Calculated properties

| formula | space group | method | remark | result |
|---|---|---|---|---|
| O8PrSe2Tl | R-3 | DFT (r2SCAN) | - | hole mass (in the ab plane) 5.0 m_e; hole mass (along c) 16 m_e |
| IrO12Rb2Te3 | C2/m | r2SCAN shifted to the HSE06 gap | - | refractive index at 589 nm (at 19° from a) 1.83; refractive index at 589 nm (along b) 1.88; refractive index at 589 nm (at 15° from c) 2.14 |
| Cl8CsCu2Ni | P-3 | r2SCAN+U+rVV10 | - | magnetisation 0.041 T; spin polarisation at Fermi level -100 % |
| AsCTaTi | P-6m2 | DFT (r2SCAN) | - | quadrupole coupling size (Ta) 68.1 MHz; highest NQR line (Ta) 14.6 MHz; field gradient Vzz (C) 0.18 ×10²¹ V/m²; field gradient's asymmetry (C) 0.00 |
| Cu2Si4Y3 | C2/m | DFT (r2SCAN) | - | mean interband ε2 from 800 to 2500 nm 23 |
| Al3Hf2V | R-3m | DFT (r2SCAN) | - | plasma frequency 1.39 eV; rms Fermi velocity 2.19 ×10⁵ m/s; resistivity times mean free path 64.5 ×10⁻¹⁶ Ω m²; lowest plasma frequency 1.21 eV; highest plasma frequency 1.69 eV; resistivity times mean free path along best axis 47.5 ×10⁻¹⁶ Ω m² |
| MoN2Zn | P6_3mc | r2SCAN shifted to the HSE06 gap | - | refractive index at long wavelengths 3.42; electronic permittivity 11.7; refractive index at 589 nm 4.05; birefringence at long wavelengths 0.390; birefringence at 589 nm 0.688; onset of direct absorption at 1 per μm 2.05 eV |
| ordered Sr0.25Ca0.75Se | P4/mmm | r2SCAN+rVV10 | - | bulk over shear modulus 1.47; longitudinal sound speed 4.95 km/s; transverse sound speed 2.95 km/s; mean sound speed 3.27 km/s; Debye temperature 324 K; minimum lattice thermal conductivity 0.67 W/(m K) |
| MgBi | P212121 | r2SCAN+rVV10 | - | energy of formation -0.19 eV per atom |
| FO4Rb3Te | P-43m | DFT (r2SCAN) | - | elastic constant (C11) 36.8 GPa; elastic constant (C12) 22.8 GPa; elastic constant (C44) 14.8 GPa |
| GaRu5Zr4 | P4/mmm | DFT (r2SCAN) | metallic, and in good metals electrons carry most of the heat | bulk over shear modulus 2.15; longitudinal sound speed 5.80 km/s; transverse sound speed 3.11 km/s; mean sound speed 3.47 km/s; Debye temperature 405 K; minimum lattice thermal conductivity 1.0 W/(m K) |
| IrO4Rb3 | I4/mmm | hybrid DFT (HSE06) | - | calculated least direct gap 1.78 eV |